{"compound": "monoclinic S3SeSn2TaTe2", "space_group": "No. 8", "method": "PET-OMAD-S (machine-learned potential)", "remark": "doubtful: it includes the strain energy of another functional's geometry", "ΔH_mix relative to TaSn2S3Se3 (Cm) and TaSn2S3Te3 (Cm) [meV/atom]": -3.129}
{"compound": "tetragonal BaCuMg", "space_group": "No. 129", "method": "r2SCAN-L", "remark": "doubtful: it includes the strain energy of another functional's geometry", "ΔE_f [eV/atom]": -0.05}
{"compound": "LaCoPdSb2", "space_group": "P4/nmm", "method": "MACE-MPA-0 (machine-learned potential)", "K_0 [GPa]": 90}
{"compound": "cubic Cl6K2S", "space_group": "No. 225", "method": "PBEsol", "K_0 [GPa]": 16}
{"compound": "trigonal CaGa2Pt2Sc", "space_group": "No. 164", "method": "PBEsol", "calculated band-gap energy [eV]": 0.00}
{"compound": "ThRh2B2C", "space_group": "I4/mmm", "method": "HSE12s", "N(E) within ~0.4 eV of E_F [states/eV per atom]": 0.146}
{"compound": "tetragonal LaPd6Sc", "space_group": "No. 123", "method": "optB88-vdW", "N(E) within ~0.4 eV of E_F [states/eV per atom]": 0.489}
{"compound": "tetragonal GeNb9Pd26", "space_group": "No. 139", "method": "r²SCAN", "N(E) within ~0.4 eV of E_F [states/eV per atom]": 0.475}
{"compound": "monoclinic CdCs2F6K", "space_group": "No. 12", "system": "neutral F monovacancy (V_F) (4-fold site), supercell size: 30 atoms, reference: pure elements", "method": "r²SCAN", "remark": "doubtful", "defect formation enthalpy ΔH_f [eV]": 0.64}
{"compound": "tetragonal AsCu3S4", "system": "Bi on the S site (Bi_S), 1 out of 16", "method": "MACE-MPA-0 (machine-learned potential)", "substitution energy [eV]": 0.89}
{"compound": "trigonal Bi4GeTe7", "space_group": "No. 164", "system": "Si on the Te site (Si_Te) (site 2 of 4), 1 out of 21", "method": "rVV10", "remark": "doubtful", "substitution energy [eV]": 2.31}
{"compound": "hexagonal Cu4PtSr", "space_group": "No. 187", "system": "Au on the Cu site (Au_Cu) (6-fold site), 1 out of 24", "method": "SevenNet-0 (machine-learned potential)", "substitution energy [eV]": -0.42}
{"compound": "tetragonal B4Co4MgSc", "space_group": "No. 123", "system": "neutral Sc monovacancy (V_Sc), supercell size: 40 atoms, reference: pure elements", "method": "TM", "remark": "doubtful: it includes the strain energy of another functional's geometry", "defect formation enthalpy ΔH_f [eV]": 5.05}
{"compound": "monoclinic MoNiRu", "space_group": "No. 11", "method": "HSE06", "N(E) within ~0.2 eV of E_F [states/eV per atom]": 0.512}
{"compound": "rhombohedral Cu17In2", "space_group": "No. 166", "system": "Pd on the Cu site (Pd_Cu) (14-fold site), 1 out of 34", "method": "SevenNet-0 (machine-learned potential)", "substitution energy [eV]": -0.55}
{"compound": "rhombohedral CN4NbTi4", "space_group": "No. 160", "system": "neutral N monovacancy (V_N) (site 4 of 4), supercell size: 40 atoms, reference: pure elements", "method": "PET-MAD-S 1.6 (machine-learned potential)", "defect formation enthalpy ΔH_f [eV]": 2.01}